Simulation summary

formula, symmetry, case, functional, theoretical maximum gap around the Fermi energy [eV], theoretical energy gap between occupied and unoccupied states [eV]
B4P3Sb, Amm2, "neutral point defect F_i, supercell of 64 atoms", HSE06, 0.588, 0.000
FrPbF3, Pm-3m, -, HSE06, 3.895, 3.895